Relaxed structures from a DFT study of these cases:
- a Ga vacancy with added 3 H near the interface of pseudomorphic Al0.25Ga0.75N on GaN(0001)
- a Ga vacancy near the interface of pseudomorphic Al0.25Ga0.75N on GaN(0001)

They can include metastable forms and reference structures, such as a clean host or a free molecule. Learned potentials proposed many of the starting structures, and made any amorphous part.

A periodic cell (Al20Ga139H3N160), relaxed in r2SCAN:
322
Lattice="12.7344 0 0 0 11.0283 0 0 0 25.7721" pbc="T T T"
N 3.18 1.839 0.668
N 6.364 1.841 0.714
N 9.548 1.84 0.669
N 12.731 1.841 0.713
N 1.587 4.596 0.713
N 4.773 4.595 0.715
N 7.954 4.595 0.715
N 11.141 4.596 0.714
N 3.179 7.356 0.715
N 6.364 7.353 0.669
N 9.547 7.356 0.715
N 12.731 7.354 0.668
N 1.59 10.11 0.713
N 4.77 10.11 0.715
N 7.958 10.11 0.715
N 11.138 10.11 0.714
Ga 1.593 0.923 1.338
Ga 4.766 0.923 1.339
Ga 7.961 0.924 1.34
Ga 11.134 0.923 1.339
Ga 3.18 3.671 1.339
Ga 9.548 3.671 1.34
Ga 1.583 6.437 1.339
Ga 4.777 6.437 1.339
Ga 7.95 6.438 1.34
Ga 11.145 6.438 1.34
Ga 6.364 9.186 1.339
Ga 12.731 9.186 1.339
Ga 6.364 3.677 1.351
Ga 12.731 3.677 1.351
Ga 3.18 9.192 1.351
Ga 9.548 9.192 1.351
N 1.592 0.92 3.293
N 4.772 0.92 3.294
N 7.959 0.92 3.294
N 11.139 0.92 3.294
N 3.182 3.674 3.294
N 6.365 3.676 3.302
N 9.549 3.674 3.294
N 12.733 3.676 3.301
N 1.588 6.434 3.294
N 4.775 6.434 3.294
N 7.956 6.434 3.294
N 11.143 6.434 3.294
N 3.182 9.191 3.301
N 6.365 9.188 3.294
N 9.549 9.191 3.301
N 12.733 9.188 3.294
Ga -0.001 1.837 3.931
Ga 3.182 1.838 3.935
Ga 6.365 1.837 3.932
Ga 9.55 1.838 3.935
Ga 1.591 4.596 3.932
Ga 4.773 4.596 3.932
Ga 7.958 4.596 3.932
Ga 11.141 4.596 3.932
Ga -0.001 7.352 3.935
Ga 3.182 7.352 3.931
Ga 6.366 7.352 3.935
Ga 9.55 7.351 3.932
Ga 1.59 10.11 3.932
Ga 4.775 10.11 3.931
Ga 7.957 10.11 3.931
Ga 11.142 10.11 3.932
N 0.001 1.837 5.886
N 3.184 1.837 5.888
N 6.367 1.837 5.886
N 9.551 1.837 5.887
N 1.593 4.595 5.886
N 4.775 4.594 5.886
N 7.959 4.594 5.886
N 11.143 4.595 5.886
N 0.001 7.351 5.888
N 3.184 7.351 5.885
N 6.368 7.351 5.887
N 9.552 7.351 5.886
N 1.593 10.109 5.886
N 4.776 10.108 5.885
N 7.959 10.108 5.885
N 11.144 10.108 5.886
Ga 1.592 0.918 6.524
Ga 4.776 0.917 6.523
Ga 7.959 0.918 6.522
Ga 11.144 0.918 6.522
Ga 0.001 3.675 6.522
Ga 3.184 3.675 6.523
Ga 6.367 3.675 6.523
Ga 9.551 3.676 6.523
Ga 1.594 6.432 6.523
Ga 4.775 6.432 6.523
Ga 7.96 6.432 6.523
Ga 11.143 6.433 6.523
Ga 0.001 9.19 6.523
Ga 3.184 9.189 6.524
Ga 6.367 9.189 6.523
Ga 9.551 9.19 6.523
N 1.594 0.917 8.477
N 4.776 0.915 8.476
N 7.96 0.917 8.474
N 11.146 0.918 8.475
N 0.003 3.674 8.478
N 3.185 3.674 8.476
N 6.368 3.674 8.479
N 9.552 3.674 8.476
N 1.596 6.431 8.476
N 4.777 6.431 8.475
N 7.962 6.431 8.476
N 11.146 6.432 8.477
N 0.004 9.189 8.476
N 3.186 9.188 8.479
N 6.369 9.188 8.475
N 9.553 9.189 8.479
Ga 0.003 1.835 9.114
Ga 3.186 1.836 9.114
Ga 6.368 1.833 9.113
Ga 9.552 1.834 9.109
Ga 1.596 4.594 9.115
Ga 4.775 4.595 9.113
Ga 7.961 4.594 9.113
Ga 11.145 4.593 9.11
Ga 3.188 7.349 9.117
Ga 9.553 7.349 9.113
Ga 0.005 7.351 9.111
Ga 6.369 7.35 9.112
Ga 1.595 10.108 9.116
Ga 4.779 10.106 9.117
Ga 7.958 10.108 9.113
Ga 11.148 10.109 9.112
N 0.005 1.834 11.07
N 3.188 1.835 11.066
N 6.368 1.828 11.066
N 9.554 1.832 11.061
N 1.598 4.595 11.07
N 4.773 4.595 11.066
N 7.963 4.592 11.069
N 11.146 4.593 11.065
N 3.191 7.346 11.071
N 6.372 7.349 11.062
N 9.556 7.348 11.07
N 0.009 7.351 11.062
N 1.596 10.107 11.072
N 4.783 10.104 11.071
N 7.958 10.109 11.066
N 11.153 10.11 11.066
Ga 1.598 0.917 11.71
Ga 4.776 0.912 11.711
Ga 7.962 0.916 11.708
Ga 11.146 0.919 11.706
Ga 0.005 3.674 11.697
Ga 3.187 3.672 11.71
Ga 6.362 3.669 11.687
Ga 9.557 3.668 11.697
Ga 1.599 6.433 11.712
Ga 4.785 6.432 11.717
Ga 7.958 6.433 11.707
Ga 11.154 6.431 11.697
Ga 0.006 9.187 11.708
Ga 3.191 9.185 11.704
Ga 6.372 9.181 11.717
Ga 9.555 9.196 11.686
N 0.003 3.676 13.645
N 6.36 3.664 13.631
N 3.191 9.184 13.649
N 9.559 9.2 13.63
N 1.625 0.933 13.67
N 4.744 0.927 13.67
N 7.992 0.935 13.668
N 11.116 0.938 13.667
N 3.185 3.636 13.67
N 9.559 3.632 13.657
N 1.57 6.449 13.671
N 4.819 6.444 13.669
N 7.943 6.442 13.67
N 11.188 6.448 13.657
N 6.379 9.145 13.669
N 0.006 9.153 13.669
Ga 7.957 4.579 14.229
Ga 9.565 7.359 14.229
Ga 0.005 1.838 14.283
Al 3.187 1.834 14.275
Ga 6.364 1.829 14.28
Al 9.553 1.833 14.269
Ga 1.596 4.595 14.285
Ga 4.777 4.595 14.288
Ga 11.145 4.594 14.275
Ga 3.201 7.346 14.298
Al 6.383 7.342 14.333
Al 0.011 7.351 14.271
Ga 1.602 10.105 14.287
Ga 4.787 10.095 14.298
Ga 7.96 10.104 14.286
Ga 11.151 10.112 14.279
N 3.18 1.839 16.169
N 9.548 1.84 16.167
N 0.002 1.881 16.241
N 6.355 1.854 16.239
N 7.906 4.455 16.189
N 1.555 4.579 16.242
N 4.798 4.572 16.245
N 11.167 4.58 16.238
N 6.368 7.35 16.178
N -0.001 7.353 16.167
N 9.648 7.466 16.189
N 1.627 10.091 16.245
N 7.992 10.096 16.244
N 11.128 10.111 16.239
N 3.181 7.38 16.251
N 4.746 10.089 16.251
H 7.792 5.439 16.436
H 8.739 7.072 16.437
Ga 1.599 0.922 16.846
Ga 4.759 0.904 16.846
Ga 7.956 0.918 16.846
Ga 11.142 0.935 16.845
Al 6.317 3.636 16.846
Al 0.001 3.679 16.841
Ga 3.177 3.673 16.846
Ga 1.594 6.439 16.846
Ga 4.835 6.455 16.84
Ga 6.377 9.124 16.84
Ga 0.007 9.186 16.846
Al 3.191 9.182 16.842
Al 9.564 9.25 16.845
Ga 9.565 3.66 16.852
Ga 11.168 6.428 16.852
H 7.797 6.525 17.909
N 6.356 3.676 18.734
N 12.725 3.681 18.735
N 3.178 9.191 18.738
N 9.547 9.2 18.733
N 1.618 0.941 18.805
N 4.734 0.942 18.807
N 7.986 0.942 18.806
N 11.105 0.944 18.804
N 3.175 3.641 18.806
N 9.543 3.643 18.804
N 1.549 6.453 18.806
N 4.798 6.454 18.817
N 11.167 6.456 18.804
N 6.361 9.159 18.817
N 12.729 9.155 18.805
N 7.909 6.462 18.923
Al 3.177 1.842 19.409
Ga 6.357 1.84 19.413
Al 9.545 1.837 19.41
Ga 12.731 1.849 19.41
Ga 1.58 4.595 19.41
Ga 4.769 4.599 19.413
Ga 7.94 4.563 19.424
Ga 11.143 4.595 19.415
Ga 3.174 7.359 19.408
Al 6.317 7.38 19.446
Ga 9.569 7.383 19.424
Al 12.732 7.356 19.41
Ga 1.595 10.108 19.409
Ga 4.763 10.111 19.408
Ga 7.953 10.11 19.413
Ga 11.138 10.114 19.412
N 3.176 1.841 21.299
N 9.545 1.843 21.298
N 6.353 7.36 21.324
N 12.726 7.355 21.298
N 6.361 1.879 21.37
N 12.728 1.88 21.368
N 1.551 4.579 21.369
N 4.801 4.578 21.372
N 7.918 4.578 21.373
N 11.168 4.58 21.37
N 3.174 7.393 21.37
N 9.544 7.395 21.373
N 1.618 10.093 21.368
N 4.735 10.095 21.371
N 7.987 10.094 21.372
N 11.103 10.094 21.369
Ga 1.592 0.925 21.973
Ga 4.761 0.926 21.974
Ga 7.96 0.927 21.975
Ga 11.131 0.927 21.974
Ga 3.176 3.671 21.974
Al 6.357 3.678 21.979
Ga 9.545 3.671 21.978
Al 12.729 3.679 21.975
Ga 1.578 6.44 21.974
Ga 4.767 6.438 21.983
Ga 7.943 6.442 21.981
Ga 11.144 6.44 21.978
Al 3.177 9.193 21.974
Ga 6.359 9.194 21.983
Al 9.544 9.197 21.979
Ga 12.729 9.186 21.974
N 1.621 0.942 23.929
N 4.735 0.942 23.931
N 7.989 0.943 23.931
N 11.102 0.942 23.93
N 3.177 3.638 23.93
N 9.546 3.638 23.932
N 6.362 3.678 23.87
N 12.728 3.678 23.867
N 1.55 6.455 23.93
N 4.803 6.455 23.936
N 7.919 6.455 23.933
N 11.172 6.456 23.932
N 3.178 9.193 23.867
N 6.362 9.155 23.936
N 9.546 9.193 23.869
N 12.729 9.152 23.93
Al 3.178 1.84 24.542
Ga 6.362 1.844 24.535
Al 9.546 1.84 24.544
Ga 12.73 1.845 24.533
Ga 1.583 4.595 24.534
Ga 4.772 4.594 24.536
Ga 7.95 4.594 24.536
Ga 11.142 4.595 24.535
Ga 3.176 7.359 24.535
Al 6.361 7.355 24.544
Ga 9.546 7.359 24.536
Al 12.729 7.355 24.543
Ga 1.591 10.109 24.533
Ga 4.765 10.11 24.535
Ga 7.958 10.111 24.537
Ga 11.135 10.11 24.534

A periodic cell (Al20Ga139H3N160, charge +1, net moment 1 μB), relaxed in r2SCAN:
322
Lattice="12.7344 0 0 0 11.0283 0 0 0 25.7721" pbc="T T T"
N 3.182 1.839 0.671
N 6.365 1.84 0.718
N 9.549 1.839 0.672
N 12.732 1.841 0.716
N 1.588 4.595 0.717
N 4.775 4.595 0.719
N 7.955 4.595 0.719
N 11.142 4.595 0.718
N 3.181 7.355 0.718
N 6.365 7.353 0.674
N 9.549 7.355 0.719
N 12.732 7.353 0.672
N 1.591 10.109 0.716
N 4.771 10.109 0.719
N 7.959 10.11 0.719
N 11.139 10.109 0.717
Ga 1.595 0.923 1.343
Ga 4.768 0.923 1.344
Ga 7.963 0.923 1.345
Ga 11.136 0.923 1.344
Ga 3.181 3.67 1.344
Ga 9.549 3.671 1.345
Ga 1.584 6.437 1.344
Ga 4.778 6.437 1.345
Ga 7.952 6.437 1.346
Ga 11.146 6.437 1.345
Ga 6.365 9.185 1.345
Ga 12.733 9.185 1.343
Ga 6.365 3.677 1.357
Ga 12.732 3.676 1.355
Ga 3.181 9.191 1.356
Ga 9.55 9.191 1.357
N 1.592 0.92 3.296
N 4.772 0.92 3.297
N 7.96 0.92 3.298
N 11.14 0.92 3.297
N 3.182 3.674 3.297
N 6.366 3.676 3.306
N 9.55 3.674 3.298
N 12.733 3.676 3.304
N 1.589 6.434 3.297
N 4.776 6.434 3.298
N 7.956 6.435 3.299
N 11.143 6.434 3.298
N -0.001 9.188 3.297
N 3.182 9.191 3.305
N 6.366 9.188 3.298
N 9.55 9.19 3.305
Ga -0.001 1.837 3.933
Ga 3.182 1.838 3.936
Ga 6.366 1.837 3.934
Ga 9.55 1.838 3.937
Ga 1.591 4.596 3.933
Ga 4.773 4.596 3.934
Ga 7.959 4.596 3.934
Ga 11.141 4.596 3.934
Ga -0.001 7.353 3.937
Ga 3.182 7.351 3.933
Ga 6.366 7.352 3.938
Ga 9.55 7.351 3.934
Ga 1.59 10.11 3.933
Ga 4.775 10.11 3.933
Ga 7.957 10.11 3.934
Ga 11.143 10.11 3.933
N 0 1.837 5.888
N 3.183 1.837 5.889
N 6.367 1.838 5.888
N 9.551 1.838 5.89
N 1.592 4.595 5.888
N 4.775 4.595 5.889
N 7.959 4.595 5.89
N 11.142 4.595 5.889
N 0 7.352 5.89
N 3.184 7.351 5.888
N 6.367 7.352 5.892
N 9.551 7.351 5.89
N 1.591 10.109 5.888
N 4.776 10.109 5.889
N 7.959 10.109 5.889
N 11.143 10.109 5.888
Ga 1.591 0.918 6.521
Ga 4.775 0.918 6.521
Ga 7.959 0.919 6.52
Ga 11.143 0.919 6.521
Ga 0 3.675 6.521
Ga 3.183 3.676 6.52
Ga 6.367 3.676 6.521
Ga 9.551 3.676 6.522
Ga 1.592 6.432 6.521
Ga 4.775 6.433 6.521
Ga 7.959 6.433 6.523
Ga 11.142 6.433 6.522
Ga 0.001 9.191 6.521
Ga 3.183 9.19 6.52
Ga 6.367 9.19 6.521
Ga 9.551 9.19 6.521
N 1.592 0.918 8.478
N 4.775 0.918 8.477
N 7.959 0.919 8.475
N 11.144 0.919 8.477
N 0.001 3.675 8.479
N 3.183 3.675 8.476
N 6.368 3.675 8.481
N 9.551 3.676 8.479
N 1.593 6.431 8.477
N 4.776 6.432 8.479
N 7.96 6.432 8.481
N 11.143 6.433 8.479
N 0.002 9.19 8.477
N 3.183 9.19 8.479
N 6.367 9.189 8.479
N 9.553 9.189 8.481
Ga 0.002 1.836 9.109
Ga 3.183 1.837 9.107
Ga 6.367 1.834 9.107
Ga 9.552 1.836 9.104
Ga 1.594 4.595 9.109
Ga 4.773 4.593 9.105
Ga 7.961 4.594 9.109
Ga 11.144 4.594 9.106
Ga 0.003 7.352 9.105
Ga 3.183 7.351 9.107
Ga 6.368 7.351 9.106
Ga 9.553 7.351 9.109
Ga 1.592 10.11 9.11
Ga 4.775 10.109 9.107
Ga 7.959 10.111 9.105
Ga 11.147 10.11 9.107
N 0.003 1.835 11.069
N 3.184 1.836 11.064
N 6.367 1.83 11.066
N 9.553 1.834 11.061
N 1.596 4.595 11.069
N 4.771 4.592 11.064
N 7.962 4.594 11.075
N 11.144 4.594 11.065
N 3.184 7.349 11.067
N 9.554 7.35 11.075
N 0.005 7.353 11.062
N 6.369 7.35 11.069
N 1.592 10.109 11.07
N 4.777 10.109 11.067
N 7.959 10.113 11.064
N 11.151 10.111 11.066
Ga 1.595 0.918 11.703
Ga 4.772 0.918 11.7
Ga 7.962 0.92 11.7
Ga 11.145 0.92 11.7
Ga 0.004 3.674 11.69
Ga 3.182 3.671 11.702
Ga 6.361 3.669 11.68
Ga 9.559 3.668 11.691
Ga 1.592 6.432 11.701
Ga 4.772 6.428 11.688
Ga 7.96 6.432 11.692
Ga 11.154 6.431 11.691
Ga 0.004 9.188 11.701
Ga 3.184 9.188 11.691
Ga 6.369 9.195 11.688
Ga 9.555 9.198 11.68
N 0.002 3.676 13.643
N 6.359 3.666 13.631
N 3.188 9.186 13.644
N 9.556 9.201 13.631
N 1.624 0.934 13.667
N 4.743 0.932 13.666
N 7.992 0.937 13.667
N 11.116 0.938 13.664
N 3.183 3.637 13.667
N 9.559 3.634 13.657
N 1.566 6.449 13.666
N 4.804 6.442 13.654
N 7.939 6.445 13.686
N 11.185 6.448 13.657
N 0.004 9.153 13.666
N 6.373 9.16 13.654
Ga 7.958 4.57 14.222
Al 6.365 7.352 14.206
Ga 9.573 7.364 14.222
Ga 0.004 1.838 14.278
Al 3.183 1.834 14.266
Ga 6.364 1.828 14.274
Al 9.556 1.833 14.263
Ga 1.593 4.593 14.278
Ga 4.773 4.589 14.274
Ga 11.146 4.594 14.271
Ga 3.186 7.349 14.274
Al 0.01 7.353 14.263
Ga 1.596 10.108 14.279
Ga 4.777 10.106 14.274
Ga 7.963 10.111 14.273
Ga 11.153 10.115 14.274
N 6.188 7.454 16.099
N 3.182 1.834 16.164
N 9.553 1.835 16.163
N 0.004 1.879 16.238
N 6.359 1.853 16.236
N 7.91 4.449 16.189
N 1.558 4.577 16.239
N 4.8 4.568 16.24
N 11.17 4.58 16.237
N 0.007 7.355 16.162
N 3.182 7.383 16.239
N 9.656 7.466 16.188
N 1.629 10.09 16.239
N 4.745 10.087 16.238
N 7.997 10.096 16.239
N 11.129 10.107 16.235
H 7.869 5.424 16.468
H 8.792 7.014 16.47
Ga 1.597 0.92 16.846
Ga 4.759 0.918 16.849
Ga 7.966 0.929 16.848
Ga 11.149 0.931 16.846
Al 0.004 3.675 16.841
Ga 3.17 3.661 16.848
Ga 1.584 6.431 16.848
Ga 0.009 9.188 16.847
Al 3.184 9.186 16.845
Al 6.32 3.63 16.852
Ga 9.581 3.647 16.855
Ga 4.747 6.403 16.874
Ga 11.187 6.424 16.855
Ga 6.379 9.226 16.874
Al 9.572 9.253 16.852
H 7.879 6.479 17.907
N 6.359 3.674 18.735
N 12.728 3.68 18.732
N 3.183 9.189 18.735
N 9.549 9.197 18.734
N 1.622 0.939 18.802
N 4.738 0.939 18.803
N 7.99 0.94 18.804
N 11.108 0.942 18.802
N 3.179 3.639 18.803
N 9.546 3.641 18.802
N 4.802 6.45 18.815
N 1.554 6.452 18.802
N 11.171 6.455 18.802
N 6.366 9.158 18.815
N 12.733 9.153 18.802
N 7.912 6.46 18.922
Ga 0 1.848 19.415
Al 3.178 1.839 19.414
Ga 6.361 1.837 19.421
Al 9.551 1.835 19.416
Ga 1.581 4.591 19.416
Ga 4.772 4.587 19.428
Ga 7.946 4.551 19.439
Ga 11.148 4.592 19.422
Al 0.002 7.356 19.415
Ga 3.17 7.362 19.422
Ga 9.583 7.386 19.439
Ga 1.596 10.109 19.415
Ga 4.758 10.113 19.422
Ga 7.966 10.113 19.428
Ga 11.144 10.115 19.419
Al 6.32 7.379 19.455
N 3.18 1.84 21.299
N 9.548 1.841 21.299
N 6.357 7.357 21.322
N 12.73 7.353 21.299
N 6.364 1.878 21.371
N 12.731 1.878 21.368
N 1.555 4.577 21.369
N 4.805 4.577 21.375
N 7.921 4.576 21.377
N 11.171 4.579 21.37
N 3.179 7.391 21.372
N 9.548 7.394 21.377
N 1.622 10.091 21.368
N 4.739 10.092 21.372
N 7.989 10.093 21.375
N 11.107 10.092 21.369
Ga 1.595 0.924 21.979
Ga 4.763 0.926 21.983
Ga 7.964 0.927 21.985
Ga 11.134 0.926 21.981
Ga 3.177 3.668 21.983
Al 6.36 3.675 21.989
Ga 9.55 3.668 21.988
Al 12.732 3.677 21.98
Ga 1.58 6.437 21.982
Ga 4.771 6.436 21.993
Ga 7.948 6.439 21.992
Ga 11.15 6.438 21.987
Al 3.179 9.192 21.983
Ga 6.362 9.192 21.994
Al 9.549 9.196 21.988
Ga 12.732 9.184 21.981
N 1.624 0.94 23.931
N 4.738 0.941 23.933
N 7.991 0.941 23.934
N 11.105 0.941 23.931
N 3.18 3.637 23.933
N 9.548 3.637 23.935
N 6.364 3.677 23.874
N 12.731 3.678 23.868
N 1.553 6.454 23.932
N 4.806 6.454 23.939
N 7.921 6.454 23.937
N 11.174 6.455 23.935
N 3.181 9.191 23.87
N 6.364 9.153 23.939
N 9.548 9.192 23.873
N 12.731 9.151 23.931
Al 3.18 1.839 24.549
Ga 6.364 1.843 24.543
Ga 12.732 1.844 24.539
Ga 1.584 4.594 24.541
Ga 4.775 4.593 24.544
Ga 7.952 4.593 24.545
Ga 11.145 4.594 24.543
Ga 3.179 7.359 24.543
Ga 9.549 7.359 24.544
Al 12.732 7.354 24.549
Ga 1.593 10.109 24.54
Ga 4.767 10.109 24.544
Ga 7.961 10.11 24.545
Ga 11.137 10.109 24.541
Al 9.549 1.839 24.55
Al 6.363 7.354 24.552

A periodic cell (Al20Ga139H3N160), relaxed in r2SCAN:
322
Lattice="12.7344 0 0 0 11.0283 0 0 0 25.7721" pbc="T T T"
N 0.002 1.841 0.713
N 3.185 1.84 0.667
N 6.369 1.841 0.714
N 9.552 1.839 0.669
N 1.592 4.596 0.713
N 4.779 4.596 0.714
N 7.959 4.595 0.715
N 11.146 4.595 0.715
N 0.003 7.354 0.669
N 3.185 7.356 0.714
N 6.369 7.354 0.669
N 9.553 7.356 0.714
N 1.595 10.11 0.713
N 4.775 10.11 0.714
N 7.962 10.11 0.715
N 11.143 10.11 0.715
Ga 1.598 0.923 1.338
Ga 4.771 0.923 1.339
Ga 7.965 0.924 1.34
Ga 11.139 0.924 1.339
Ga 3.185 3.671 1.339
Ga 9.552 3.671 1.34
Ga 1.588 6.437 1.339
Ga 4.782 6.438 1.34
Ga 7.955 6.438 1.34
Ga 11.15 6.437 1.339
Ga 0.002 9.186 1.339
Ga 6.368 9.186 1.34
Ga 0.002 3.677 1.351
Ga 6.368 3.678 1.351
Ga 3.185 9.192 1.351
Ga 9.552 9.192 1.351
N 1.593 0.92 3.293
N 4.773 0.92 3.294
N 7.96 0.921 3.294
N 11.14 0.921 3.294
N 0 3.676 3.301
N 3.183 3.674 3.294
N 6.367 3.677 3.302
N 9.55 3.674 3.294
N 1.59 6.434 3.294
N 4.777 6.435 3.294
N 7.957 6.435 3.294
N 11.144 6.435 3.294
N 0 9.188 3.294
N 3.183 9.191 3.301
N 6.366 9.188 3.294
N 9.55 9.191 3.301
Ga 0 1.837 3.932
Ga 3.183 1.838 3.935
Ga 6.367 1.837 3.932
Ga 9.551 1.838 3.935
Ga 1.592 4.596 3.932
Ga 4.774 4.596 3.932
Ga 7.959 4.596 3.932
Ga 11.141 4.596 3.932
Ga -0.001 7.353 3.935
Ga 3.183 7.352 3.932
Ga 6.367 7.352 3.935
Ga 9.55 7.351 3.931
Ga 1.59 10.11 3.932
Ga 4.775 10.11 3.932
Ga 7.958 10.11 3.931
Ga 11.143 10.11 3.931
N 3.181 1.837 5.887
N 6.365 1.837 5.886
N 9.549 1.837 5.888
N 12.732 1.837 5.886
N 1.589 4.595 5.886
N 4.773 4.595 5.886
N 7.957 4.594 5.886
N 11.14 4.594 5.886
N 3.181 7.351 5.886
N 6.365 7.351 5.888
N 9.548 7.351 5.885
N 12.732 7.352 5.887
N 1.589 10.109 5.886
N 4.773 10.109 5.886
N 7.956 10.108 5.885
N 11.141 10.108 5.885
Ga 1.589 0.918 6.524
Ga 4.773 0.918 6.522
Ga 7.956 0.918 6.522
Ga 11.141 0.917 6.524
Ga 3.18 3.676 6.523
Ga 6.365 3.675 6.523
Ga 9.549 3.676 6.524
Ga 12.732 3.675 6.523
Ga 1.589 6.432 6.524
Ga 4.772 6.433 6.523
Ga 7.957 6.432 6.523
Ga 11.14 6.432 6.523
Ga 3.18 9.19 6.523
Ga 6.365 9.19 6.523
Ga 9.549 9.189 6.523
Ga 12.732 9.19 6.524
N 1.587 0.917 8.477
N 4.77 0.918 8.475
N 7.955 0.917 8.474
N 11.139 0.915 8.477
N 3.178 3.674 8.476
N 6.364 3.674 8.479
N 9.547 3.674 8.477
N 12.73 3.674 8.479
N 1.586 6.431 8.477
N 4.77 6.432 8.477
N 7.955 6.431 8.477
N 11.138 6.431 8.476
N 3.177 9.189 8.478
N 6.362 9.189 8.477
N 9.547 9.188 8.477
N 12.729 9.188 8.477
Ga 3.178 1.836 9.112
Ga 6.364 1.833 9.111
Ga 9.548 1.835 9.111
Ga 12.73 1.835 9.116
Ga 1.588 4.594 9.115
Ga 4.769 4.593 9.11
Ga 7.957 4.594 9.115
Ga 11.139 4.595 9.115
Ga 3.176 7.35 9.113
Ga 9.547 7.349 9.116
Ga 6.363 7.35 9.112
Ga 12.728 7.35 9.115
Ga 1.584 10.108 9.117
Ga 4.77 10.109 9.111
Ga 7.956 10.108 9.113
Ga 11.139 10.106 9.117
N 3.177 1.836 11.065
N 6.362 1.83 11.066
N 9.548 1.831 11.062
N 12.729 1.833 11.071
N 1.588 4.595 11.07
N 4.766 4.593 11.065
N 7.957 4.593 11.071
N 11.138 4.596 11.068
N 3.173 7.348 11.067
N 9.544 7.346 11.068
N 12.725 7.349 11.066
N 6.361 7.351 11.066
N 1.581 10.108 11.072
N 4.767 10.11 11.066
N 7.954 10.109 11.065
N 11.138 10.104 11.071
Ga 1.587 0.917 11.711
Ga 4.767 0.919 11.706
Ga 7.957 0.916 11.707
Ga 11.137 0.912 11.711
Ga 3.176 3.672 11.708
Ga 6.359 3.67 11.687
Ga 9.553 3.667 11.7
Ga 12.728 3.674 11.7
Ga 1.579 6.433 11.711
Ga 4.765 6.431 11.697
Ga 7.956 6.434 11.711
Ga 11.133 6.433 11.72
Ga 3.175 9.188 11.697
Ga 6.361 9.194 11.695
Ga 9.544 9.182 11.707
Ga 12.726 9.184 11.714
N 6.356 3.667 13.634
N 12.73 3.672 13.646
N 3.175 9.188 13.645
N 9.538 9.18 13.646
N 1.618 0.934 13.67
N 4.737 0.937 13.666
N 7.985 0.934 13.668
N 11.11 0.927 13.669
N 3.179 3.639 13.668
N 9.554 3.629 13.656
N 1.55 6.449 13.67
N 4.789 6.447 13.655
N 7.911 6.443 13.672
N 11.16 6.446 13.671
N 12.725 9.148 13.673
N 6.357 9.165 13.651
Ga 7.957 4.58 14.23
Al 6.348 7.36 14.213
Al 3.177 1.838 14.271
Ga 6.363 1.832 14.281
Al 9.552 1.828 14.267
Ga 12.728 1.834 14.287
Ga 1.585 4.594 14.285
Ga 4.771 4.594 14.277
Ga 11.139 4.597 14.287
Al 12.718 7.345 14.283
Ga 3.17 7.35 14.284
Ga 1.581 10.105 14.287
Ga 4.765 10.111 14.278
Ga 7.958 10.103 14.284
Ga 11.128 10.096 14.295
Ga 9.533 7.343 14.361
N 6.277 7.424 16.114
N 3.18 1.843 16.166
N 9.559 1.82 16.163
N 0.002 1.876 16.244
N 6.366 1.87 16.241
N 7.943 4.458 16.193
N 1.565 4.578 16.242
N 4.81 4.579 16.239
N 11.179 4.575 16.244
N 0.004 7.343 16.174
N 3.188 7.387 16.243
N 1.617 10.09 16.244
N 4.731 10.104 16.238
N 7.987 10.093 16.243
N 9.554 7.394 16.26
N 11.108 10.093 16.25
H 8.089 5.436 16.444
H 7.189 7.055 16.388
Ga 1.595 0.921 16.846
Ga 4.761 0.929 16.844
Ga 7.971 0.918 16.845
Ga 11.144 0.909 16.846
Ga 9.597 3.632 16.846
Al 0.003 3.68 16.842
Ga 3.179 3.67 16.846
Al 6.346 3.659 16.849
Ga 1.579 6.439 16.846
Ga 11.096 6.457 16.84
Al 9.545 9.145 16.84
Al 3.177 9.191 16.841
Ga 6.357 9.236 16.85
Ga 12.724 9.173 16.843
Ga 4.767 6.426 16.855
H 8.111 6.533 17.908
N 0.006 3.679 18.736
N 6.372 3.681 18.735
N 3.187 9.193 18.735
N 9.555 9.197 18.747
N 1.629 0.941 18.805
N 4.745 0.943 18.803
N 7.996 0.941 18.805
N 11.115 0.943 18.806
N 3.19 3.642 18.804
N 9.559 3.636 18.802
N 1.568 6.453 18.806
N 4.817 6.456 18.805
N 11.185 6.453 18.815
N 0.003 9.153 18.807
N 6.368 9.16 18.802
N 7.947 6.464 18.915
Ga 0.005 1.848 19.41
Al 3.185 1.841 19.409
Ga 6.371 1.843 19.411
Al 9.558 1.835 19.411
Ga 1.59 4.595 19.411
Ga 4.784 4.594 19.415
Ga 7.965 4.566 19.421
Ga 11.157 4.598 19.411
Al 0.008 7.352 19.407
Ga 3.184 7.363 19.411
Al 6.35 7.375 19.425
Ga 9.603 7.388 19.447
Ga 1.597 10.108 19.408
Ga 4.767 10.113 19.412
Ga 7.973 10.109 19.413
Ga 11.143 10.112 19.409
N 3.188 1.841 21.298
N 9.555 1.841 21.3
N 0.007 7.355 21.3
N 6.372 7.356 21.305
N 0.005 1.879 21.369
N 6.371 1.88 21.368
N 1.564 4.579 21.369
N 4.813 4.58 21.37
N 7.931 4.578 21.371
N 11.18 4.578 21.371
N 3.191 7.393 21.368
N 9.563 7.397 21.394
N 1.629 10.093 21.367
N 4.747 10.094 21.369
N 7.995 10.094 21.372
N 11.115 10.095 21.371
Ga 1.602 0.925 21.972
Ga 4.772 0.927 21.974
Ga 7.969 0.926 21.975
Ga 11.142 0.926 21.974
Al 0.005 3.678 21.975
Ga 3.187 3.671 21.974
Al 6.371 3.679 21.978
Ga 9.558 3.67 21.978
Ga 1.591 6.44 21.974
Ga 4.785 6.44 21.978
Ga 7.96 6.441 21.981
Ga 11.161 6.438 21.982
Ga 0.005 9.185 21.973
Al 3.187 9.193 21.974
Ga 6.371 9.189 21.979
Al 9.557 9.199 21.984
N 1.63 0.941 23.929
N 4.744 0.942 23.929
N 7.996 0.943 23.931
N 11.111 0.942 23.93
N 3.187 3.638 23.93
N 9.554 3.638 23.932
N 0.004 3.678 23.867
N 6.37 3.679 23.868
N 1.561 6.456 23.93
N 4.814 6.456 23.932
N 7.927 6.455 23.933
N 11.183 6.455 23.936
N 0.003 9.152 23.93
N 3.187 9.192 23.866
N 6.37 9.153 23.933
N 9.554 9.196 23.874
Ga 0.004 1.845 24.533
Al 3.186 1.84 24.542
Ga 6.37 1.845 24.535
Al 9.554 1.84 24.543
Ga 1.591 4.595 24.534
Ga 4.782 4.595 24.535
Ga 7.958 4.595 24.536
Ga 11.151 4.594 24.536
Al 0.005 7.355 24.544
Ga 3.187 7.359 24.534
Al 6.37 7.355 24.545
Ga 9.556 7.36 24.535
Ga 1.599 10.109 24.533
Ga 4.774 10.11 24.534
Ga 7.965 10.111 24.537
Ga 11.144 10.111 24.535
